Computed values

ordered Na₀.₅Li₀.₅Ta₀.₅Nb₀.₅O₃ (space group R3)
functional: LAK
remark: doubtful: it includes the strain energy of another functional's geometry
alloy formation enthalpy from the R3 parent compounds Li₂TaNbO₆ and Na₂TaNbO₆: 14.87 meV atom⁻¹